DFT results

## the reaction CH3CH* → CH2CH* + H* on Co/Si-terminated CoSi2(110)
harmonic transition-state theory on rev-vdW-DF2 results
remark: this method missed its lab check on barriers
log₁₀ of the forward rate constant kf (s⁻¹) at 200 °C: 8.2
log₁₀ of the forward rate constant kf (s⁻¹) at 300 °C: 9.0
log₁₀ of the forward rate constant kf (s⁻¹) at 400 °C: 9.5
common logarithm of the rate constant of the back reaction in s⁻¹ per site, at 300 °C and unit coverages: 10.7